{"compound": "Zn₄Hg₃Te₇", "space_group": "R3m", "system": "R3m order with 29% unlike pairs", "method": "PBEsol", "energy relative to the R3m order with 43% unlike pairs [meV/atom]": 0.224}
{"compound": "Ga₂Al₂BP₅", "space_group": "R3m", "system": "R3m order with 0% unlike pairs", "method": "GFN1-xTB (tight binding)", "remark": "doubtful: it includes the strain energy of another functional's geometry", "energy relative to the R3m order with 43% unlike pairs [meV/atom]": 19.11}
{"compound": "ordered Mg₀.₂Hg₀.₄Zn₀.₄Te", "space_group": "R3m", "system": "R3m order with 29% unlike pairs", "method": "r2SCAN", "energy relative to the R3m order with 43% unlike pairs [meV/atom]": 0.199}